Computed values

Compound, Case, Functional, Remark, Arrhenius E_a for molecular desorption at 250 °C [eV], Common logarithm of k_des in s⁻¹ for the molecularly adsorbed species leaving intact at 150 °C, Common logarithm of k_des in s⁻¹ for the molecularly adsorbed species leaving intact at 250 °C
"SiOCH model surface of methylated a-SiO₂ (2.8 Si-CH₃/nm², 1.4 OH/nm²)", "tricarbonyl(trimethylenemethane)ruthenium adsorbed, slab cell with a surface area of 1.45 nm²", transition-state theory on ωB97M-V//r2SCAN+rVV10, not checked against measurements; one patch of a glass that a learned potential made; the slab may have a lower form, 0.52, 11.2, 12.4